Computed values

Ca2Rh3NiGa4 (P-4m2), neutral Ca interstitial, 30-atom cell, from the pure elements | r²SCAN | E_form 3.06 eV